- bare Mo(110), surface Mo atom (bonded to 10 Mo, and to O of the adsorbate; 0.1 Å above the adsorbate-free surface's top heavy atom; one of 2 alike) beside reacted AlMe2(OiPr) (split into C4H10AlO (on Mo) and CH3 (on Mo)), coverage 0.89 per nm²: r2SCAN+rVV10 (remark: other products may be lower) length of the shortest molybdenum–molybdenum bond 2.63 Å, longest Mo-Mo bond distance 3.24 Å, Mo(surface)-O(adsorbate) bond distance 2.30 Å